{"formula": "Hf5ZrAlGaN2", "sg": "No. 8", "xc": "DFT-PBE", "remark": "doubtful: it includes the strain energy of another functional's geometry", "energy of mixing from Hf5ZrAl2N2 and Hf5ZrGa2N2 in the Cm structure [meV/atom]": -0.164}